Ba5O4(OH)2 [P-3m1] / the Bethe-Salpeter equation (on r²SCAN's bands) / total oscillator strength of the first bright excitonic transition 0.43 per nm³ / singlet–triplet exchange splitting of the lowest exciton 25.2 meV / oscillator strength f of the lowest-energy bright exciton, maximized over light polarization 0.6 per nm³ / E_b^BSE (lowest singlet exciton) 0.604 eV / energy offset ΔE of the lowest optically bright exciton from the lowest singlet state 232 meV / energy of the first non-dark singlet exciton relative to the lowest singlet 232 meV
TlBaBr3 [R-3] / the Bethe-Salpeter equation (on r²SCAN's bands) / total oscillator strength of the first bright excitonic transition 0.73 per nm³ / singlet–triplet exchange splitting of the lowest exciton 386.9 meV / oscillator strength f of the lowest-energy bright exciton, maximized over light polarization 2.2 per nm³ / E_b^BSE (lowest singlet exciton) 0.806 eV / energy offset ΔE of the lowest optically bright exciton from the lowest singlet state 239 meV